* FeGeO3 clinopyroxene (C2/c), (001) surface, 5.0 Å film: r²SCAN total magnetic moment per atom 0.80 Bohr magnetons per atom
* Hf2GaN (R-3m): GGA-PBEsol volume 15.1 Å³ per atom
* Ti3VRu8Ni4 (I4/mmm): HSE electronic density of states near the Fermi level (within about 0.4 eV) 0.657 states/eV per atom, highest zone-center phonon frequency of the computed cell 265.6 cm^-1, alloy formation enthalpy from the P4/mmm parent compounds VRu2Ni and TiRu2Ni -3.060 meV atom⁻¹
* TaRuCo2 (I4/mmm), (100) surface, 5.5 Å film: HISS calculated E_g 0.00 eV
* RhPtPd2Ga2 (Pmc2_1), (110)-oriented surface, thickness t = 7.2 Å: HSE (remark: doubtful: it includes the strain energy of another functional's geometry) surface energy γ 1.82 J m⁻²
* Y4P3Sb (Cmmm): BLYP electronic density of states near the Fermi level (within about 0.4 eV) 0.130 states/eV per atom
* InAsO4 (I4_1/amd): MACE-MPA-0+D3(BJ) (machine-learned potential) bulk elastic modulus 134 GPa
* MgLa2 (P4/mmm): r²SCAN lattice parameter a 3.918 Å, c-axis length 13.13 Å, density ρ 4.977 g/cm^3, average nearest-neighbor distance 3.480 Å, minimum nearest-neighbour distance 3.424 Å
* LaPtAuAl2 (P4/nmm), (100) surface, 6.6 Å film: PET-OMAD-S (machine-learned potential) surface energy γ 1.17 J m⁻²
* BaAu2Sn (P6_3/mmc): HSE electronic density of states near the Fermi level (within about 0.4 eV) 0.375 states/eV per atom, Voigt–Reuss–Hill shear modulus 21.07 GPa, VRH Young's modulus 55.27 GPa, second-order elastic constant C11 92.49 GPa, second-order elastic constant C12 44.35 GPa, second-order elastic constant C13 27.86 GPa
* La2CuZn4Al3 (P-4m2): GGA-PBEsol second-order elastic constant C33 117.3 GPa, second-order elastic constant C44 49.51 GPa, Poisson's ratio ν_H in the Hill approximation 0.281
* A15 Mo3Al, Re substituting for Mo, site fraction 1/24: SevenNet-l3i5 (machine-learned potential) substitution energy E_sub 0.10 eV
* InAl3As3Sb (P3m1), (11-20) surface, 10.4 Å film: r²SCAN surface energy γ 0.57 J m⁻²
* LaIrPdGa2 (P4/nmm): mBEEF electronic density of states near the Fermi level (within about 0.4 eV) 0.690 states/eV per atom
* SnPtO4 (C2/m): rVV10 E_f -1.13 eV atom⁻¹
* Cs2GeBr6 (Fm-3m), (111)-oriented surface, thickness t = 12.3 Å: GGA-PBEsol ionisation energy 6.05 eV
* Sr2BaCa3N2Sb2 (Fmmm): PET-OMat-S (machine-learned potential) bulk elastic modulus 49 GPa
* Ta6MnAl6 (R-3m), W substituting for Ta (14-fold site), site fraction 1/24: r²SCAN (remark: not the ground state) substitution energy E_sub 0.45 eV
* AgAuN2O6 (P2): SCAN+rVV10 (remark: doubtful: it relaxed to a cell whose proportions differ from the given one's by over 8%) directional harmonic mean hole mass ⟨1/m_h*⟩⁻¹ 2.683 m₀
* L12 Pt3Ag, Pb substituting for Ag, 25% Pb substitution: WC electronic density of states near the Fermi level (within about 0.4 eV) 0.918 states/eV per atom
* YMoW3Cu3O12 (R-3): HSE (remark: doubtful: differences from other cells or methods may come from unequal k-meshes, smearings or other settings) maximum site-projected spin moment 1.760 Bohr magnetons
* In3Se2S2 (C2/m), (110) surface, 11.1 Å film: PBEsol+D3(BJ) electronic density of states near the Fermi level (within about 0.2 eV) 0.248 states/eV per atom
* Nb2Ta2VAl (C2/m): mBEEF electronic density of states near the Fermi level (within about 0.4 eV) 0.904 states/eV per atom, alloy formation enthalpy from the R-3m parent compounds Nb2V3Al and Nb2Ta3Al -6.388 meV atom⁻¹
* Ir3Rh (I4/mmm), (100)-oriented surface, thickness t = 5.7 Å: BLYP (remark: doubtful) electronic density of states near the Fermi level (within about 0.2 eV) 1.346 states/eV per atom
* HfZrPd4In2 (P-6m2), neutral Pd vacancy (next to 3 Hf, 3 In, 4 Pd and 1 Zr), 32-atom supercell: HSE electronic density of states near the Fermi level (within about 0.4 eV) 0.417 states/eV per atom
* Co2Al5 (P6_3/mmc), Pb substituting for Co (12-fold site), site fraction 1/8: HSE substitution energy E_sub 4.99 eV
* Rh7In (Fm-3m): MS0 electronic density of states near the Fermi level (within about 0.4 eV) 0.946 states/eV per atom
* Fr2MoCl6 (Fm-3m), neutral Cl vacancy, 36-atom supercell: r2SCAN+D3(BJ) spin polarization near the Fermi level 100 %, total spin moment per cell 9 Bohr magnetons, maximum site-projected spin moment 1.892 Bohr magnetons
* SrCaNiZn (R3m): r²SCAN volume 28.9 Å³ per atom
* stannite-type Cu2HgSnSe4, S substituting for Se, site fraction 1/16: r²SCAN lattice parameter a 5.851 Å, c-axis length 11.44 Å, avg. dopant–NN distance (4 neighbors) 2.414 Å, lattice volume change on a per-atom basis -0.909 %
* FeGa3 (P42/mnm), In substituting for Ga (3-fold site), 1 in 24: r²SCAN lattice parameter a 6.201 Å, c-axis length 6.556 Å, avg. dopant–NN distance (3 neighbors) 2.548 Å, lattice volume change on a per-atom basis 1.438 %
* Rh4PtGa5 (P4/mmm), (110)-oriented surface, thickness t = 4.1 Å: GAM calculated E_g 0.00 eV